harmonic transition-state theory on rev-vdW-DF2 run on the reaction Zn(C2H5)* + RhCl(CO)2* → Zn(C2H5)Cl* + Rh(CO)2* on Rh(111) (remark: this method missed its lab check on barriers; no saddle was found on the path; a reactant or product has no intact minimum) finished: log10 of the forward rate constant in s⁻¹ at 200 °C, per site at unit coverages = 11.5, log10 of the forward rate constant in s⁻¹ at 300 °C, per site at unit coverages = 11.8, log10 of the forward rate constant in s⁻¹ at 400 °C, per site at unit coverages = 12.0
harmonic transition-state theory on optB88-vdW//rev-vdW-DF2 run on surface reaction CHCCHCHCHCHO(ads) + O(ads) → CHCCHCCHCHO(ads) + OH(ads) on Ru(0001) (remark: the same calculation in rev-vdW-DF2 missed its lab check on barriers) finished: log10 of the forward rate constant in s⁻¹ at 200 °C, per site at unit coverages = -2.1, log10 of the forward rate constant in s⁻¹ at 300 °C, per site at unit coverages = 0.6, log10 of the forward rate constant in s⁻¹ at 400 °C, per site at unit coverages = 2.5, lg(k_rev/s⁻¹) at 300 °C, site-normalised, unit coverages = 3.8
harmonic transition-state theory on r2SCAN+rVV10//rev-vdW-DF2 run on the reaction CH2C(O)CHC* → CHC(O)CHC* + H* on Mo(110) (remark: the same calculation in rev-vdW-DF2 missed its lab check on barriers) finished: log10(kf/s⁻¹) at 200 °C = 5.2, log10(kf/s⁻¹) at 300 °C = 6.6, log10(kf/s⁻¹) at 400 °C = 7.5, lg(k_rev/s⁻¹) at 300 °C, site-normalised, unit coverages = 5.5
harmonic transition-state theory on rev-vdW-DF2 run on CHNH2* → CNH2* + H* on Ir(111) (remark: this method missed its lab check on barriers) finished: log10(kf/s⁻¹) at 200 °C = 5.7, log10(kf/s⁻¹) at 300 °C = 7.2, log10(kf/s⁻¹) at 400 °C = 8.3, lg(k_rev/s⁻¹) at 300 °C, site-normalised, unit coverages = 2.2
harmonic transition-state theory on r2SCAN+rVV10//rev-vdW-DF2 run on MoOI2* → MoOI* + I* on the Si-terminated tetragonal MoSi2(112) surface (remark: the same calculation in rev-vdW-DF2 missed its lab check on barriers; the surface itself rearranges; no saddle, as the path falls straight to the products) finished: log10(kf/s⁻¹) at 200 °C = 12.8, log10(kf/s⁻¹) at 300 °C = 12.8, log10(kf/s⁻¹) at 400 °C = 12.7, lg(k_rev/s⁻¹) at 300 °C, site-normalised, unit coverages = 9.1
harmonic transition-state theory on RPBE//rev-vdW-DF2 run on *SiH2F2 → *SiHF2 + *H on C54-TiSi2(111) (Si-terminated) (remark: the path may rise further; only an estimate, as no saddle converged; the reactant is unbound in this method, so this means little) finished: log10(kf/s⁻¹) at 200 °C = 11.6, log10(kf/s⁻¹) at 300 °C = 11.7, log10(kf/s⁻¹) at 400 °C = 11.8
harmonic transition-state theory on RPBE//rev-vdW-DF2 run on decomposition of adsorbed CHNH to adsorbed CNH and adsorbed H on the nitrogen-terminated (10-11) face of ε-TaN finished: log10(kf/s⁻¹) at 200 °C = -2.6, log10(kf/s⁻¹) at 300 °C = 0.3, log10(kf/s⁻¹) at 400 °C = 2.3, lg(k_rev/s⁻¹) at 300 °C, site-normalised, unit coverages = 2.3